First-principles data

Crystal; Space group; System; Theory; Result
tetragonal RbInSe₂ (rubidium indium diselenide); I4̄2d; -; DFT (r2SCAN); formation energy -1.08 eV/atom
trigonal Hf₂CS₂; P3̄m1; -; r2SCAN+rVV10; formation energy -1.43 eV/atom
ZnB3N3Te; P-3; -; G0W0 from r2SCAN (with r2SCAN's spin-orbit coupling added); "computed minimum direct band gap (G0W0+SOC) 1.95 eV; computed ΔE_g (direct minus fundamental, SOC-corrected G0W0) 0.00 eV"
orthorhombic V₂SiO₅; Fddd; neutral silicon-site vacancy; r2SCAN+U; vacancy-induced change in total magnetic moment 0.00 μB
monoclinic Tm-Ni-Zn compound Tm₆Ni₁₃Zn₃; C2/m; spin-unpolarized; DFT (r2SCAN); formation energy -0.37 eV/atom
orthorhombic Ag₄O₂N₂S; Pna2₁; -; r2SCANh; magnetic moment per atom 0.00 μB per atom
Rb2NaRuBr6; P21/c; double counting: following, kelvin: 600; PBEsol+DMFT at 600 K, paramagnetic; "band gap of the paramagnetic state from DMFT 0.4 eV; largest long-lived local moment along one axis in paramagnetic DMFT 0.90 μB; largest equal-time local moment along one axis in DMFT 1.47 μB"
monoclinic cadmium beryllium telluride (Cd₂BeTe₃); Cc; -; r2SCAN+rVV10; "shear modulus G 20 GPa; E-modulus 52 GPa"